rhombohedral ZnMgSi2O6 in R3; rigid-ion Morse (force field); shear modulus (Hill average): 78.41 GPa; Young's modulus (Hill average): 207.3 GPa; elastic constant C11: 369.4 GPa; elastic constant C12: 160.0 GPa; elastic constant C13: 82.23 GPa; elastic constant C33: 364.1 GPa
AlN in Fm-3m; PBEsol; shear modulus (Hill average): 228.4 GPa; Young's modulus (Hill average): 531.6 GPa; elastic constant C11: 455.8 GPa; elastic constant C12: 167.3 GPa; elastic constant C44: 310.9 GPa; vs experiment: AlN (P63mc): shear modulus 127 GPa (typical polycrystalline ceramic, density 3.23 g/cm3), Young's modulus 308 GPa (ceramic, 298 K, dense)
tetragonal PbGeSi14 in P-42m; GFN1-xTB (tight binding); shear modulus (Hill average): 37.25 GPa; Young's modulus (Hill average): 96.18 GPa; elastic constant C11: 113.4 GPa; elastic constant C12: 58.77 GPa; elastic constant C13: 57.59 GPa; elastic constant C33: 116.0 GPa
monoclinic LaTaO4 (lanthanum tantalate) in C2/c; PBE; shear modulus (Hill average): 50.23 GPa; Young's modulus (Hill average): 131.9 GPa; Poisson's ratio (Hill average): 0.313; longitudinal speed of sound in a polycrystal: 4.952 km/s; transverse speed of sound in a polycrystal: 2.582 km/s